Calculated properties

[DD-r2SCAN] GaSb, Cu replacing Ga (Cu_{Ga}), ground-state structure at each charge state q (remark: not checked against measurements): isotropic principal value of the elastic dipole (positive if it expands the crystal) (charge -2, Fermi level at the valence band top) = -2.7 eV
[DD-r2SCAN] Ge, Ag on a lattice site (Ag_{Ge}), ground-state structure at each charge state q (remark: the spin is unsure): isotropic principal value of the elastic dipole (positive if it expands the crystal) (charge 0) = 2.8 eV
[GGA-PBEsol] sphalerite (ZnS), Ru interstitial (Ru_{i}), at the energy minimum of the migration path (remark: not checked against measurements): isotropic principal value of the elastic dipole (positive if it expands the crystal) (charge 0) = 5.3 eV
[GGA-PBEsol] AlAs, Ge interstitial (Ge_{i}), at the energy minimum of the migration path (remark: not checked against measurements): isotropic principal value of the elastic dipole (positive if it expands the crystal) (charge +2, Fermi level at the valence band top) = 6.9 eV
[RPBE] rock-salt ZrN (Fm-3m), Zn on Zr's site (remark: not checked against measurements): isotropic principal value of the elastic dipole (positive if it expands the crystal) = -3.0 eV